Simulation summary

When the (11-20) Ni<sub>3</sub>CoFe<sub>3</sub> surface (R3m) (3.7 Å thick film) is calculated with MEAM (force field), the surface energy is 2.15 J/m2.
When the (010) surface of Cu2SiSe3 (Cc) (17.4 Å film) is calculated with DFT-PBEsol, the surface energy is 0.39 J/m2.
When the (110) surface of Sr2Ca2Mg (I4/mmm) (11.7 Å film) is calculated with DFT-HSE06 (remark: doubtful: it includes the strain energy of another functional's geometry), the surface energy is 0.43 J/m2.
When the (001) SnTa surface (P2<sub>1</sub>3) (10.8 Å thick film) is calculated with DFT-HSE06 (remark: doubtful: it includes the strain energy of another functional's geometry), the surface energy is 1.49 J/m2.
We ran optPBE-vdW on the (010) RbFr<sub>4</sub>Br<sub>5</sub> surface (Immm) (10.9 Å thick film) (remark: doubtful: it includes the strain energy of another functional's geometry) and found that its surface energy is 0.16 J/m2.
We ran DFT-HSE06 on the (11-20) AuPt<sub>2</sub>Fe surface (R-3m) (5.5 Å thick film) (remark: doubtful: it includes the strain energy of another functional's geometry) and found that its surface energy is 1.63 J/m2.
We ran r2SCAN-L on the (110) Na<sub>3</sub>BrI<sub>2</sub> surface (I4/mmm) (15.7 Å thick film) (remark: doubtful: it includes the strain energy of another functional's geometry) and found that its surface energy is 0.13 J/m2.
When the (0001) Bi<sub>2</sub>Ti<sub>6</sub>N surface (P-3m1) (4.8 Å thick film) is calculated with DFT-r2SCAN, the surface energy is 1.45 J/m2.